{"compound": "aqueous cleavage of the Hf-O bond of Hf(OH)3-OAl(OH)2(H2O) (a cluster model of doped or mixed HfO2) by HF", "system": "3 extra explicit H2O, [etchant] = 1 M, incoming ligand coordinates to the metal first", "method": "ωB97M-V/C-PCM//B3LYP-D4", "remark": "this method missed its lab check; the metal has fewer neighbors than in many solids, so may react far more easily than its film; the metal may hold too few waters; ωB97M-V's barriers on metals are below measured ones; forms with a further bridge, which can be much lower, were left out", "Gibbs energy barrier at 25 °C (largest rise from the reactants or any minimum reached first) [kJ/mol]": 60.9, "log10 of the Eyring rate per bond in s⁻¹ (25 °C, 1 mol/L of etchant)": 2.1}
{"compound": "wet-chemical oxidation of the Ge-H bond in GeH(GeH3)2-H (cluster model for Ge) with an aqueous H2O2 solution", "system": "concerted oxidation with 4 additional explicit waters, etchant concentration 1 mol L⁻¹", "method": "ωB97M-V/C-PCM//B3LYP-D4", "remark": "this method missed its lab check; B3LYP-D4 and ωB97M-V disagree, so the saddle may be misplaced; probably too high, as this functional overestimates saddles with a long O-O bond; ωB97M-V's barriers for Ge and SiGe are far above those from measured etch rates", "Gibbs energy barrier at 25 °C (largest rise from the reactants or any minimum reached first) [kJ/mol]": 165.5, "log10 of the Eyring rate per bond in s⁻¹ (25 °C, 1 mol/L of etchant)": -16.2}
{"compound": "aqueous reaction Si(OH)F2-OH + H3O⁺ (acid hydrolysis of the Si-O bond)", "system": "plus 3 explicit H2O, etchant conc. 1 M, proceeding associatively", "method": "r2SCAN-D4/SMD//B3LYP-D4", "remark": "this method missed its lab check; probably too high, as the hydronium must stay beside the bond", "Gibbs energy barrier at 25 °C (largest rise from the reactants or any minimum reached first) [kJ/mol]": 56.6, "log10 of the Eyring rate per bond in s⁻¹ (25 °C, 1 mol/L of etchant)": 2.9}
{"compound": "aqueous cleavage of the Si-F bond of SiF3-F by HO2⁻ (keeping its O-O bond)", "system": "plus 3 explicit H2O, etchant conc. 1 M, proceeding associatively on a path other than the lowest found", "method": "ωB97M-V/SMD//B3LYP-D4", "remark": "this method missed its lab check; rough, as a constrained structure stands in for a saddle", "Gibbs energy barrier at 25 °C (largest rise from the reactants or any minimum reached first) [kJ/mol]": 68.4}
{"compound": "Si-Si scission by NH3(aq) (Si model cluster: Si(OH)3-SiH3)", "system": "plus 3 explicit H2O, etchant conc. 1 M, proceeding associatively on a path other than the lowest found", "method": "ωB97M-V/SMD//B3LYP-D4", "remark": "this method missed its lab check", "Gibbs energy barrier at 25 °C (largest rise from the reactants or any minimum reached first) [kJ/mol]": 95.4}
{"compound": "aqueous cleavage of the Si-H bond of Si(NH2)3-H (a cluster model of hydrogen-rich nitride or polysilazane) by water", "system": "pure water, 3 explicit water molecules added, via the associative pathway", "method": "r2SCAN-D4/SMD//B3LYP-D4", "remark": "this method missed its lab check; probably overstates the barrier, as another protonated group would leave first", "Gibbs energy barrier at 25 °C (largest rise from the reactants or any minimum reached first, even off the path) [kJ/mol]": 89.5, "log10 of the Eyring rate per bond in s⁻¹ (25 °C, in pure water)": -2.9}
{"compound": "aqueous cleavage of the Si-O bond of Si(OH)3-OCH3 (a cluster model of deposited SiO2) by HF2⁻", "system": "plus 3 explicit H2O, etchant conc. 1 M, proceeding associatively on a path other than the lowest found", "method": "PBE0-D3(BJ)/SMD//B3LYP-D4", "remark": "this method missed its lab check", "Gibbs energy barrier at 25 °C (largest rise from the reactants or any minimum reached first) [kJ/mol]": 64.0}
{"compound": "Si–Si bond hydrolysis by liquid water at the (100)-like SiH2-Si edge site of the H-terminated Si10 cage cluster", "system": "pure water, 3 explicit water molecules added, direct reaction, no adduct formed", "method": "ωB97M-V/SMD//B3LYP-D4", "remark": "this method missed its lab check; rough, as its top isn't a saddle", "Gibbs energy barrier at 25 °C (largest rise from the reactants or any minimum reached first) [kJ/mol]": 121.6, "log10 of the Eyring rate per bond in s⁻¹ (25 °C, in pure water)": -8.5}
{"compound": "the aqueous cleavage of the Si-N bond of Si(NH2)2(OH)-NH2 (a cluster model of silicon nitride) by H3PO4", "system": "3 further explicit waters, etchant at 1 mol/L, associative path", "method": "ωB97M-V/C-PCM//B3LYP-D4", "remark": "this method missed its lab check; ωB97M-V's Si-N barriers are far below those from measured etch rates", "Gibbs energy barrier at 25 °C (largest rise from the reactants or any minimum reached first) [kJ/mol]": 40.3, "log10 of the Eyring rate per bond in s⁻¹ (25 °C, 1 mol/L of etchant)": 5.7}
{"compound": "cleavage of the Ge–S bond by HF in water for the GeH2(OH)-SGeH3 cluster model of GeS2", "system": "plus 3 explicit H2O, etchant conc. 1 M, proceeding associatively", "method": "PBE0-D3(BJ)/SMD//B3LYP-D4", "remark": "this method missed its lab check", "Gibbs energy barrier at 25 °C (largest rise from the reactants or any minimum reached first) [kJ/mol]": 67.1, "log10 of the Eyring rate per bond in s⁻¹ (25 °C, 1 mol/L of etchant)": 1.0}
{"compound": "aqueous Si(NH2)3-NHSi(CH3)3 + F⁻ reaction (Si–N cleavage, SiCN cluster model)", "system": "plus 3 explicit H2O, etchant conc. 1 M, proceeding associatively", "method": "LC-ωPBE-D3(BJ)/SMD//B3LYP-D4", "remark": "this method missed its lab check; ωB97M-V's Si-N barriers are far below those from measured etch rates", "Gibbs energy barrier at 25 °C (largest rise from the reactants or any minimum reached first) [kJ/mol]": 88.3, "log10 of the Eyring rate per bond in s⁻¹ (25 °C, 1 mol/L of etchant)": -2.7}
{"compound": "cleavage of the silicon–chlorine bond by aqueous F⁻ on a halogen-etched silicon surface modeled as a Si(SiH3)3–Cl cluster", "system": "no further explicit waters, etchant at 1 mol/L, direct path with no adduct", "method": "r2SCAN-D4/SMD//B3LYP-D4", "remark": "this method missed its lab check; rough, as its top isn't a saddle; with so few waters the separated reactants lie too high, so the etchant seems too reactive", "Gibbs energy barrier at 25 °C (largest rise from the reactants or any minimum reached first) [kJ/mol]": 17.2, "log10 of the Eyring rate per bond in s⁻¹ (25 °C, 1 mol/L of etchant)": 9.8}
{"compound": "wet-chemical oxidation of the Ge-H bond in Ge(GeH3)F2-H (cluster model for Ge) with an aqueous H2O2 solution", "system": "3 additional H2O treated explicitly, etchant at 1 mol dm⁻³, oxidation in one elementary step as an alternative to the lowest route found", "method": "LC-ωPBE-D3(BJ)/SMD//B3LYP-D4", "remark": "this method missed its lab check; a closed shell was kept, though an open one is lower; ωB97M-V's barriers for Ge and SiGe are far above those from measured etch rates", "Gibbs energy barrier at 25 °C (largest rise from the reactants or any minimum reached first) [kJ/mol]": 203.8}
{"compound": "aqueous cleavage of the Si-O bond of Si(OH)2-O in the ring Si(OH)2O(Si(OH)2O)2 (a cluster model of strained SiO2) by OH⁻", "system": "plus 3 explicit H2O, etchant conc. 1 M, proceeding associatively on a path other than the lowest found", "method": "PBE0-D3(BJ)/SMD//B3LYP-D4", "remark": "this method missed its lab check", "Gibbs energy barrier at 25 °C (largest rise from the reactants or any minimum reached first) [kJ/mol]": 62.7}
{"compound": "Si-Si scission by F⁻(aq) (Si model cluster: SiF3-SiH3)", "system": "plus 3 explicit H2O, etchant conc. 1 M, proceeding associatively", "method": "ωB97M-V/C-PCM//B3LYP-D4", "remark": "this method missed its lab check", "Gibbs energy barrier at 25 °C (largest rise from the reactants or any minimum reached first) [kJ/mol]": 72.2, "log10 of the Eyring rate per bond in s⁻¹ (25 °C, 1 mol/L of etchant)": 0.1}
{"compound": "aqueous reaction in which the ClO⁻ anion oxidizes the silicon–germanium bond of the SiGe model cluster SiH2(GeH3)-GeH3", "system": "3 additional H2O treated explicitly, etchant at 1 mol dm⁻³, oxidation in one elementary step as an alternative to the lowest route found", "method": "ωB97M-V/C-PCM//B3LYP-D4", "remark": "this method missed its lab check; ωB97M-V's barriers for Ge and SiGe are far above those from measured etch rates", "Gibbs energy barrier at 25 °C (largest rise from the reactants or any minimum reached first) [kJ/mol]": 61.6}
{"compound": "aqueous Si-O hydrolysis of low-k OSG (cluster model Si(CH3)2(OH)-OSiH3)", "system": "pure water, 3 explicit water molecules added, via the associative pathway", "method": "LC-ωPBE-D3(BJ)/SMD//B3LYP-D4", "remark": "this method missed its lab check", "Gibbs energy barrier at 25 °C (largest rise from the reactants or any minimum reached first) [kJ/mol]": 130.0, "log10 of the Eyring rate per bond in s⁻¹ (25 °C, in pure water)": -10.0}
{"compound": "zinc–oxygen bond breaking in Zn(OH)(H2O)2–OIn(OH)2(H2O) on reaction with HF in water (cluster model of an oxide of indium, gallium, zinc or tin, for example IGZO or ITO)", "system": "3 extra explicit H2O, [etchant] = 1 M, incoming ligand coordinates to the metal first", "method": "ωB97M-V/SMD//B3LYP-D4", "remark": "this method missed its lab check; the metal has fewer neighbors than in many solids, so may react far more easily than its film; the metal may hold too few waters; ωB97M-V's barriers on metals are below measured ones; forms with a further bridge, which can be much lower, were left out", "Gibbs energy barrier at 25 °C (largest rise from the reactants or any minimum reached first) [kJ/mol]": 35.6, "log10 of the Eyring rate per bond in s⁻¹ (25 °C, 1 mol/L of etchant)": 6.6}
{"compound": "aqueous Si-O scission with the HF/H3O⁺ pair as the etchant (Si(OSiH3)(OH)2-OSiH3 cluster for SiO2)", "system": "3 more waters included explicitly, 1 mol dm⁻³ etchant with its components already associated, proceeds associatively", "method": "ωB97M-V/SMD//B3LYP-D4", "remark": "this method missed its lab check", "Gibbs energy barrier at 25 °C (largest rise from the reactants or any minimum reached first) [kJ/mol]": 67.7, "log10 of the Eyring rate per bond in s⁻¹ (25 °C, 1 mol/L of preassociated etchant)": 0.9}
{"compound": "H3PO4-mediated Ge–O cleavage of GeF3-OSiH3 in water (cluster model for the oxide of SiGe)", "system": "plus 3 explicit H2O, etchant conc. 1 M, proceeding associatively", "method": "LC-ωPBE-D3(BJ)/SMD//B3LYP-D4", "remark": "this method missed its lab check", "Gibbs energy barrier at 25 °C (largest rise from the reactants or any minimum reached first) [kJ/mol]": 51.9, "log10 of the Eyring rate per bond in s⁻¹ (25 °C, 1 mol/L of etchant)": 3.7}
{"compound": "the aqueous cleavage of the Nb-N bond of NbO(OH)2-NHNbO(OH)2 (a cluster model of the oxidised surface of a nitride of Nb) by H3PO4", "system": "3 further explicit waters, etchant at 1 mol/L, an alternative to the lowest path found, a path on which the metal first binds the new group", "method": "ωB97M-V/C-PCM//B3LYP-D4", "remark": "this method missed its lab check; the metal has fewer neighbors than in many solids, so may react far more easily than its film; the metal may hold too few waters; ωB97M-V's barriers on metals are below measured ones; forms with a further bridge, which can be much lower, were left out", "Gibbs energy barrier at 25 °C (largest rise from the reactants or any minimum reached first) [kJ/mol]": 34.0}
{"compound": "reaction in which the HF2⁻ anion, accompanied by the NH4⁺ cation, splits the Si–O bond of Si(OSiH3)2(CH3)–OSiH3 (a cluster model of a low-permittivity organosilicate) in water", "system": "3 more waters included explicitly, 1 mol dm⁻³ etchant with its components already associated, proceeds associatively", "method": "LC-ωPBE-D3(BJ)/SMD//B3LYP-D4", "remark": "this method missed its lab check", "Gibbs energy barrier at 25 °C (largest rise from the reactants or any minimum reached first) [kJ/mol]": 68.3, "log10 of the Eyring rate per bond in s⁻¹ (25 °C, 1 mol/L of preassociated etchant)": 0.8}
{"compound": "the aqueous cleavage of the Si-N bond of Si(NH2)3-NH2 (a cluster model of silicon nitride) by HF with H3PO4", "system": "3 further explicit waters, etchant at 1 mol/L, its parts already together, associative path", "method": "r2SCAN-D4/SMD//B3LYP-D4", "remark": "this method missed its lab check; ωB97M-V's Si-N barriers are far below those from measured etch rates", "Gibbs energy barrier at 25 °C (largest rise from the reactants or any minimum reached first, even off the path) [kJ/mol]": 109.3, "log10 of the Eyring rate per bond in s⁻¹ (25 °C, 1 mol/L of preassociated etchant)": -6.4}
{"compound": "cleavage of the Si–O bond by HF in water for the Si(OSiH3)2(OH)-OH cluster model of SiO2", "system": "plus 3 explicit H2O, etchant conc. 1 M, proceeding associatively", "method": "LC-ωPBE-D3(BJ)/SMD//B3LYP-D4", "remark": "this method missed its lab check", "Gibbs energy barrier at 25 °C (largest rise from the reactants or any minimum reached first) [kJ/mol]": 57.1, "log10 of the Eyring rate per bond in s⁻¹ (25 °C, 1 mol/L of etchant)": 2.8}